Task: estimate the r2SCAN+rVV10 result for Br1 Cu1 Hg1 Se1 (Pmma).
Answer: energy of formation -0.33 eV per atom

Q: What does HSE06 hybrid DFT give for the Ag1 Mn1 S4 Sn1 (011) surface (Imma) (Sn-terminated, with Ag beneath, from the bulk band edges)?
A: The ionization potential is 5.17 eV.

Q: What does HSE06 on a learned potential's paths give for Sr migration by the vacancy mechanism in Sr3Co(CN)3 (P63/m) (charge: 2, path: the easiest)?
A: The migration barrier is 1.31 eV.

Task: estimate the r2SCAN meta-GGA result for the Ba2 Ir3 Pd1 Sb4 (101) surface (P-4m2) (PdSb-terminated, with IrSb beneath and, on the other side, terminated by 2 Ba, with IrSb beneath).
Answer: mean surface energy 0.87 J/m² and mean tensile surface stress averaged over directions 1.1 N/m

Task: estimate the r2SCAN meta-GGA result for the Pb1 Yb2 (10-10) surface (P6<sub>3</sub>/mmc) (terminated by half a plane of Yb, with YbPb beneath).
Answer: tensile surface stress averaged over directions 0.5 N/m

Task: estimate the r2SCAN+rVV10 result for the Br9 Cs3 Y2 (01-12) surface (R-3c) (Br-terminated, with Cs beneath).
Answer: computed gap at face 4.35 eV

Q: What does r2SCAN on a learned potential's paths give for interstitial Zn diffusion in β-NaFeO2-type zinc germanium nitride (ion charge: 2, path: the easiest)?
A: The migration barrier is 0.16 eV.

Task: estimate the r2SCAN+rVV10 with HSE06 band edges result for interstitial Y in YAgTe2 (P-421m) (remark: further charges may be stable).
Answer: emission width at 300 K (hole capture at charge +2) 0.27 eV